Simulation summary

Q: What does GGA-PBEsol give for MgZr2Al (space group P4/mmm)?
A: The intrinsic resistivity at 300 K is 28.3 uOhm cm.

Task: estimate the HSE06 hybrid DFT result for MgAgP (space group P4/nmm).
Answer: calculated Eg 0.19 eV

Task: estimate the PET-OMAD-S+D3(BJ) (machine-learned potential) result for Cu3VSe3Te (space group R3m).
Answer: ΔHf -0.29 eV/atom

Task: estimate the DFT-LDA result for Sr2BeN2 (space group I4/mmm).
Answer: volume per atom 16.3 Å³/atom